Calculated properties

Within ωB97M-V//ωB97X-D3(BJ), the gas-phase dissociative ionization e⁻ + Co(CO)2(NO)(py) → Co(CO)(NO)(py)⁺ + CO + 2 e⁻ (py: pyridine) (remark: not checked against measurements; far from the other functionals; spin-contaminated) is found to have an Eth (thermochemical, 0 K) of 7.22 eV. Within CCSD(T)//ωB97X-D3(BJ), the gas-phase dissociative ionization e⁻ + Hf(NMe2)2 → Hf(NMe2) + NMe2⁺ (rearranged) + 2 e⁻ (remark: not checked against measurements) is found to have an Eth (thermochemical, 0 K) of 9.80 eV. the gas-phase dissociative electron attachment e⁻ + Ti(allyl)Cl3 → Ti(allyl)Cl2 + Cl⁻ was studied in CCSD(T)//ωB97X-D3(BJ) (remark: not checked against measurements; some of this molecule's thresholds have a large triples correction), where its Eth (thermochemical, 0 K) equals 0.09 eV. Within PBE0-D3(BJ)//ωB97X-D3(BJ), the gas-phase dissociative electron attachment e⁻ + PtCl2(tmeda) → PtCl(tmeda)⁻ (rearranged) + Cl (tmeda: tetramethylethylenediamine) (remark: not checked against measurements) is found to have an Eth (thermochemical, 0 K) of 3.06 eV. Within r2SCAN-D4//ωB97X-D3(BJ), the gas-phase ion-pair formation e⁻ + Ti(NHtBu)(OMe)3 → Ti(OMe)3⁻ + NHtBu⁺ (rearranged) + e⁻ (remark: not checked against measurements) is found to have an Eth (thermochemical, 0 K) of 8.40 eV. Within ωB97M-V//ωB97X-D3(BJ), the gas-phase ion-pair formation e⁻ + SeH(NHtBu) → Se(NHtBu)⁺ + H⁻ + e⁻ (remark: not checked against measurements) is found to have an Eth (thermochemical, 0 K) of 9.72 eV. Within ωB97M-V//ωB97X-D3(BJ), the gas-phase dissociative ionization e⁻ + BMe2(OPh) → BMe(OPh) + CH3⁺ + 2 e⁻ (remark: not checked against measurements) is found to have an Eth (thermochemical, 0 K) of 14.27 eV. Within ωB97M-V//ωB97X-D3(BJ), the gas-phase dissociative ionization e⁻ + ZrCl3(NiPr2) → ZrCl2(NiPr2)⁺ (rearranged) + Cl + 2 e⁻ (remark: not checked against measurements) is found to have an Eth (thermochemical, 0 K) of 11.39 eV. the gas-phase dissociative ionization e⁻ + ZrCp(OH)2 → ZrCp(OH)⁺ + OH + 2 e⁻ was studied in CCSD(T)//ωB97X-D3(BJ) (remark: not checked against measurements), where its Eth (thermochemical, 0 K) equals 11.37 eV. Within r2SCAN-D4//ωB97X-D3(BJ), the gas-phase ion-pair formation e⁻ + ScH(OiPr)2 → Sc(OiPr)2⁺ + H⁻ + e⁻ (remark: not checked against measurements) is found to have an Eth (thermochemical, 0 K) of 7.70 eV. Within CCSD(T)//ωB97X-D3(BJ), the gas-phase dissociative ionization e⁻ + MnCp(OH) → Mn(OH)⁺ + Cp + 2 e⁻ (remark: not checked against measurements) is found to have an Eth (thermochemical, 0 K) of 10.92 eV. Within CCSD(T)//ωB97X-D3(BJ), the gas-phase dissociative ionization e⁻ + Ga(MeCp)Me → Ga(MeCp)⁺ + CH3 + 2 e⁻ (remark: not checked against measurements) is found to have an Eth (thermochemical, 0 K) of 8.26 eV. Within CCSD(T)//ωB97X-D3(BJ), the gas-phase dissociative ionization e⁻ + HNsBu2 → CH3CH2CH(CH3)NH + CH3CHCH2CH3⁺ + 2 e⁻ (parent molecule: di-sec-butylamine) is found to have an Eth (thermochemical, 0 K) of 10.73 eV. the gas-phase dissociative ionization e⁻ + Co(CO)2(NO)(NMe3) → Co(CO)2(NMe3) + NO⁺ + 2 e⁻ was studied in ωB97M-V//ωB97X-D3(BJ) (remark: not checked against measurements; far from the other functionals; spin-contaminated), where its Eth (thermochemical, 0 K) equals 11.18 eV. Within ωB97M-V//ωB97X-D3(BJ), the gas-phase ion-pair formation e⁻ + VEt3(OH) → VEt3⁺ (rearranged) + OH⁻ + e⁻ (remark: not checked against measurements) is found to have an Eth (thermochemical, 0 K) of 8.90 eV. the gas-phase dissociative ionization e⁻ + BH2(SMe) → BH2 + SMe⁺ (rearranged) + 2 e⁻ was studied in r2SCAN-D4//ωB97X-D3(BJ) (remark: not checked against measurements), where its Eth (thermochemical, 0 K) equals 12.61 eV.